Computed values

- Ta2V3Ir in P63/mmc: r2SCAN meta-GGA mean interband ε2 from 800 to 2500 nm 46
- La4BiTe3 in I4/mmm: r²SCAN+rVV10 mean interband ε2 from 800 to 2500 nm 2.1